Calculated properties

amorphous In-Ga oxide (In:Ga = 1:2), Ga atom (neighbours O at 1.80, 1.85 and 1.90 Å; H at 1.66 Å; nearest metal Ga at 3.07 Å; 1.66 Å from the defect) at an O vacancy holding one H (charge +1; as H on metal; the missing O was bonded to 1 In and 2 Ga; nearest metals Ga at 1.7 Å, In at 2.2 Å, Ga at 2.4 Å, In at 3.2 Å and Ga at 3.6 Å); HSE06 ΔSCF on r2SCAN geometries (remark: not checked against measurements; a learned potential made the glass; without the cell's charged background, about 0.2 eV higher per unit of positive charge); ΔEB(Ga 2p) with respect to the pristine-film Ga average 0.41 eV
ordered Sc0.125Al0.875N in Cm, Pt_{Sc}, alloy with an ordered atomic arrangement; HSE06 (remark: a charge may not be stable; the carriers may be the host's own); upper limit of the stable charge-state range 3 e
a-Al2O3/(-201) β-Ga2O3 heterostructure, O atom (bonded to 2 Al at 1.82 to 1.90 Å and 2 Ga at 2.17 to 2.20 Å; 5.0 Å from the defect's centre; 1.2 Å into the amorphous Al2O3 from the interface) at interstitial H (charge +1; 0.5 Å into the amorphous Al2O3 from the interface) in a stack; PBEsol ΔSCF on HSE06 geometries (remark: atoms' shifts narrowly missed their lab check; one small model of the interface; the glass has partly ordered); defect-induced shift in the O 1s binding energy of the same atom 0.22 eV; O 1s ΔBE, initial-state part (with defect minus without, same atom) 0.23 eV; final-state component of the O 1s CLS vs. the same atom in the defect-free cell -0.01 eV
reactant complex of the gas-phase protolysis TaH3Cp2 + CH3C(O)OH → TaH3(CH3C(O)O)Cp + CpH, spin-zero state; ωB97X-D3(BJ); distance between the Ta and C atoms whose bond is broken in the reaction 2.38 angstrom; MBO of the Ta–C bond that breaks in the reaction 2.05; distance between the H and O atoms whose bond is broken in the reaction 0.99 angstrom; MBO of the H–O bond that breaks in the reaction 0.88; Ta–O distance (bond formed in the reaction) 4.00 angstrom; MBO(Ta–O) for the bond formed during the reaction 0.02